| Crystal | Symmetry | Case | Method | Remark | Result |
|---|---|---|---|---|---|
| HfPdAu6 | C2/m | C2/m order with 83% unlike pairs | r2SCAN | - | computed Eg 0.00 eV |
| tetragonal CoPt₃Al₁₂ | P4/mmm | (001)-plane biaxial strain: -0.75% | r2SCAN | - | N(E) within ~0.4 eV of EF 0.380 states/eV per atom; strain energy 1.470 meV atom⁻¹; half-trace of the in-plane stress tensor (compression negative) -2.215 GPa |
| tetragonal Co₂AgCu | P4mm | - | HSE06 | doubtful: the cells may be in different spin or electronic states, so their differences needn't come from the stated change | magnetization M 0.99 Bohr magnetons per atom |
| Sr2CoPd3Zn4 | P-4m2 | - | PBEsol+SOC | - | N(E) within ~0.2 eV of EF 0.545 states/eV per atom; largest local spin magnetic moment μ_spin 0.521 μ_B; largest orbital moment magnitude on any atom 0.047 μ_B |